Within r²SCANh, ScBe4C2N [R3m, no. 160] is found to have a magnetic moment of 0.00 μB/atom. CaFeN2 [I-42d, no. 122] was studied in DFT (r2SCAN), where its magnetic moment equals 0.00 μB/atom. Hf2Ni3Si4 [Cmce, no. 64] was studied in DFT (r2SCAN), where its volume equals 13.3 Å³/atom. Ta4SnAs5 [Cm, no. 8] was studied in r²SCAN+rVV10, where its theoretical band gap equals 0.00 eV.